DFT results

crystal; system; functional; remark; result
α-cristobalite SiO2(101) surface with a single-silanol density of 4.9 nm⁻²; reaction O-H* + SiHCl3 → O-SiHCl2* + HCl (first ligand exchange), 1.63 nm² cell; transition-state theory on HSE06-D3(BJ)//r²SCAN+rVV10; r2SCAN+rVV10 missed its lab check on barriers; "log10 of the rate of crossing the barrier in s⁻¹ (from the gas at 1 Torr, per free site, 100 °C) -3.6; log10 of the rate of crossing the barrier in s⁻¹ (from the gas at 1 Torr, per free site, 200 °C) -2.7; log10 of the rate of crossing the barrier in s⁻¹ (from the gas at 1 Torr, per free site, 300 °C) -2.1; log10 of the rate of crossing the barrier in s⁻¹ (from the gas at 1 Torr, per free site, 400 °C) -1.7; log10 of the rate constant of crossing the barrier in s⁻¹ (from the adsorbed state, 100 °C) 1.0; log10 of the rate constant of crossing the barrier in s⁻¹ (from the adsorbed state, 200 °C) 3.2"
clean Si(001)-2×1, with one P atom in the nearest like top site that isn't bonded to the site; reaction PH3(g) → PH2* + H* (dissociative adsorption) at the two atoms of one dimer (bare Si and bare Si), 2.36 nm² cell; transition-state theory on rev-vdW-DF2//r²SCAN+rVV10; r2SCAN+rVV10 missed its lab check on barriers; "log10 of the rate of crossing the barrier in s⁻¹ (from the gas at 1 Torr, per free site, 600 °C) 4.5; log10 of the rate of crossing the barrier in s⁻¹ (from the gas at 1 Torr, per free site, 800 °C) 4.2; log10 of the rate of crossing the barrier in s⁻¹ (from the gas at 1 Torr, per free site, 1000 °C) 4.0"
fluorinated α-Al2O3(0001) with 15.3 F/nm²; ligand transfer F* + BBr3 → Br* + BFBr2, which hands Br to a top Al atom (originally bonded to 3 O and 3 F), 1.37 nm² cell; transition-state theory on HSE06-D3(BJ)//r²SCAN+rVV10; "r2SCAN+rVV10 missed its lab check on barriers; a surface atom is also pulled from its site"; "log10 of the rate of crossing the barrier in s⁻¹ (from the gas at 1 Torr, per free site, 150 °C) -26.7; log10 of the rate of crossing the barrier in s⁻¹ (from the gas at 1 Torr, per free site, 250 °C) -21.3; log10 of the rate of crossing the barrier in s⁻¹ (from the gas at 1 Torr, per free site, 350 °C) -17.7; log10 of the rate constant of crossing the barrier in s⁻¹ (from the adsorbed state, 150 °C) -20.1; log10 of the rate constant of crossing the barrier in s⁻¹ (from the adsorbed state, 250 °C) -13.9; log10 of the rate constant of crossing the barrier in s⁻¹ (from the adsorbed state, 350 °C) -9.6"
Si(111), with one F on each top Si atom; etch step (*Si)3SiF + H(g) → (*Si)2SiHF + *Si• (H• breaking the Si-Si back bond), 1.15 nm² cell; transition-state theory on HSE06-D3(BJ)//r²SCAN+rVV10; "this method missed its lab check on barriers; semilocal DFT tends to lower or remove radicals' barriers; the saddle may be that of another motion"; "log10 of the rate of crossing the barrier in s⁻¹ (from the gas at 1 Torr, per free site, 25 °C) 4.5; log10 of the rate of crossing the barrier in s⁻¹ (from the gas at 1 Torr, per free site, 250 °C) 4.8; log10 of the rate of crossing the barrier in s⁻¹ (from the gas at 1 Torr, per free site, 600 °C) 5.0"
a-InGaZnO4 surface, no adsorbates; etch step CH3Cl(g) → CH3 (on 1 O) + Cl (on 2 Zn) (CH3Cl breaking its C-Cl bond), 1.16 nm² cell; transition-state theory on HSE06-D3(BJ)//r²SCAN+rVV10; "not checked against measurements; one patch of a glass that a learned potential made"; "log10 of the rate of crossing the barrier in s⁻¹ (from the gas at 1 Torr, per free site, 250 °C) 4.2; log10 of the rate of crossing the barrier in s⁻¹ (from the gas at 1 Torr, per free site, 600 °C) 3.5; log10 of the rate constant of crossing the barrier in s⁻¹ (from the adsorbed state, 25 °C) 0.5; log10 of the rate constant of crossing the barrier in s⁻¹ (from the adsorbed state, 250 °C) 5.5; log10 of the rate constant of crossing the barrier in s⁻¹ (from the adsorbed state, 600 °C) 8.2"
a-HfO2 surface, no adsorbates; etch step CH3F(g) → CH3 (on 1 O) + F (on 1 Hf) (CH3F breaking its C-F bond), 1.19 nm² cell; transition-state theory on r²SCAN+rVV10; "not checked against measurements; one patch of a glass that a learned potential made"; "log10 of the rate of crossing the barrier in s⁻¹ (from the gas at 1 Torr, per free site, 250 °C) 1.5; log10 of the rate of crossing the barrier in s⁻¹ (from the gas at 1 Torr, per free site, 600 °C) 1.7; log10 of the rate constant of crossing the barrier in s⁻¹ (from the adsorbed state, 25 °C) -4.6; log10 of the rate constant of crossing the barrier in s⁻¹ (from the adsorbed state, 250 °C) 2.6; log10 of the rate constant of crossing the barrier in s⁻¹ (from the adsorbed state, 600 °C) 6.5"
fluorinated anatase TiO2(001), with 4.7 terminal F per nm²; etch step HF(g) → F (on 1 Ti) + H (on 1 O) (HF splitting its H-F bond, starting over Ti and O), 1.28 nm² cell; transition-state theory on ωB97M-V//r²SCAN+rVV10; not checked against measurements; "log10 of the rate of crossing the barrier in s⁻¹ (from the gas at 1 Torr, per free site, 600 °C) 4.4; log10 of the rate constant of crossing the barrier in s⁻¹ (from the adsorbed state, 25 °C) 11.6; log10 of the rate constant of crossing the barrier in s⁻¹ (from the adsorbed state, 250 °C) 11.9; log10 of the rate constant of crossing the barrier in s⁻¹ (from the adsorbed state, 600 °C) 12.1"
Ge(110)-H surface; "reaction Ge2H6(g) + H* → GeH3* + GeH4(g) (exchange with a surface group; the molecule's Ge atom gives one of its own H atoms to the leaving group, and takes the surface's) at a surface Ge atom, 1.36 nm² cell"; transition-state theory on HSE06-D3(BJ)//r²SCAN+rVV10; not checked against measurements; "log10 of the rate of crossing the barrier in s⁻¹ (from the gas at 1 Torr, per free site, 300 °C) -7.6; log10 of the rate of crossing the barrier in s⁻¹ (from the gas at 1 Torr, per free site, 400 °C) -6.0; log10 of the rate of crossing the barrier in s⁻¹ (from the gas at 1 Torr, per free site, 500 °C) -4.8; log10 of the rate constant of crossing the barrier in s⁻¹ (from the adsorbed state, 300 °C) -0.1; log10 of the rate constant of crossing the barrier in s⁻¹ (from the adsorbed state, 400 °C) 1.9; log10 of the rate constant of crossing the barrier in s⁻¹ (from the adsorbed state, 500 °C) 3.3"
H-terminated Si0.5Ge0.5(100)-(2×1) surface with one H per dimer atom; "etch step (*Ge)GeF3 + HF(g) → *GeH + GeF4(g) (HF breaking the last Ge-Ge back bond; once the site has reacted with 2 HF), 1.22 nm² cell"; transition-state theory on ωB97M-V//r²SCAN+rVV10 with a CCSD(T) cluster correction; "r2SCAN+rVV10 missed its lab check on barriers; a lower path may exist; one random arrangement of the alloy"; "log10 of the rate of crossing the barrier in s⁻¹ (from the gas at 1 Torr, per free site, 25 °C) -32.1; log10 of the rate of crossing the barrier in s⁻¹ (from the gas at 1 Torr, per free site, 250 °C) -17.2; log10 of the rate of crossing the barrier in s⁻¹ (from the gas at 1 Torr, per free site, 600 °C) -9.2; log10 of the rate constant of crossing the barrier in s⁻¹ (from the adsorbed state, 25 °C) -27.8; log10 of the rate constant of crossing the barrier in s⁻¹ (from the adsorbed state, 250 °C) -10.7; log10 of the rate constant of crossing the barrier in s⁻¹ (from the adsorbed state, 600 °C) -1.6"
H-covered 4H-SiC(000-1) with bilayer steps, apart from the reacting sites; "reaction SiH3CH3(g) → SiH2CH3* + H* (dissociative adsorption; SiH2CH3 goes to the C atom and H to the Si atom) at an atom of a step's edge and the lower terrace's nearest (bare Si and bare C), 2.62 nm² cell"; transition-state theory on RPBE//r²SCAN+rVV10; "r2SCAN+rVV10 missed its lab check on barriers; a barrierless path may exist; a lower path may exist; the saddle may be that of another motion"; "log10 of the rate of crossing the barrier in s⁻¹ (from the gas at 1 Torr, per free site, 1100 °C) 1.1; log10 of the rate of crossing the barrier in s⁻¹ (from the gas at 1 Torr, per free site, 1350 °C) 1.3; log10 of the rate of crossing the barrier in s⁻¹ (from the gas at 1 Torr, per free site, 1600 °C) 1.4"
OH-covered a-Ta2O5 with 4.7 OH nm⁻²; "reaction O-Hf(NEtMe)3* + H2O → O-Hf(NEtMe)2(OH)* + HNEtMe (co-reactant's ligand exchange; following O-H* + Hf(NEtMe)4 → O-Hf(NEtMe)3* + HNEtMe; the grafted Hf is bonded to one O and one OH of the surface), 1.27 nm² cell"; transition-state theory on r²SCAN+rVV10; "this method missed its lab check on barriers; a barrierless path may exist; a higher saddle may lie on the way; one patch of a glass that a learned potential made"; "log10 of the rate of crossing the barrier in s⁻¹ (from the gas at 1 Torr, per free site, 200 °C) 3.6; log10 of the rate of crossing the barrier in s⁻¹ (from the gas at 1 Torr, per free site, 300 °C) 3.2; log10 of the rate of crossing the barrier in s⁻¹ (from the gas at 1 Torr, per free site, 400 °C) 3.0; log10 of the rate constant of crossing the barrier in s⁻¹ (from the adsorbed state, 100 °C) 3.9; log10 of the rate constant of crossing the barrier in s⁻¹ (from the adsorbed state, 200 °C) 5.7; log10 of the rate constant of crossing the barrier in s⁻¹ (from the adsorbed state, 300 °C) 6.8"
β-Si3N4(0001) with 6.0 NH2 and 6.0 NH per nm²; "etch step (*N)2TiF2 + H2O(g) → (*N)TiF2(OH) + *NH (H2O breaking the Ti-N back bond; once the site has reacted with 1 HF; Ti in place of the reacting Si atom; the site also has a dative bond to *NH2), 1.50 nm² cell"; transition-state theory on rev-vdW-DF2//r²SCAN+rVV10; r2SCAN+rVV10 missed its lab check on barriers; "log10 of the rate of crossing the barrier in s⁻¹ (from the gas at 1 Torr, per free site, 25 °C) 1.2; log10 of the rate of crossing the barrier in s⁻¹ (from the gas at 1 Torr, per free site, 250 °C) 1.3; log10 of the rate of crossing the barrier in s⁻¹ (from the gas at 1 Torr, per free site, 600 °C) 1.5; log10 of the rate constant of crossing the barrier in s⁻¹ (from the adsorbed state, 25 °C) 3.6; log10 of the rate constant of crossing the barrier in s⁻¹ (from the adsorbed state, 250 °C) 6.8; log10 of the rate constant of crossing the barrier in s⁻¹ (from the adsorbed state, 600 °C) 8.5"
HfF4(100); ligand transfer F* + TiCl4 → Cl* + TiFCl3, which hands Cl to a top Hf atom (originally bonded to 6 F), 1.52 nm² cell; transition-state theory on ωB97M-V//r²SCAN+rVV10; "r2SCAN+rVV10 missed its lab check on barriers; a higher saddle may lie on the way; a lower path may exist; the products lie above the transition state; the saddle may be that of another motion"; "log10 of the rate of crossing the barrier in s⁻¹ (from the gas at 1 Torr, per free site, 350 °C) 4.5; log10 of the rate constant of crossing the barrier in s⁻¹ (from the adsorbed state, 150 °C) 8.2; log10 of the rate constant of crossing the barrier in s⁻¹ (from the adsorbed state, 250 °C) 9.1; log10 of the rate constant of crossing the barrier in s⁻¹ (from the adsorbed state, 350 °C) 9.8"